r²SCAN+rVV10 predicts that MgMn2P2 (P-3m1) has a volume of 17.3 Å³ per atom.
DFT-r2SCAN gives W2Re3B2 (C2/c) a volume of 12.4 Å³ per atom.
r²SCAN+rVV10 predicts that LiTiCl4 (C2) has a volume of 21.4 Å³ per atom.
r²SCAN+U predicts that CoTaO4 (C2/m) has a volume of 11.7 Å³ per atom.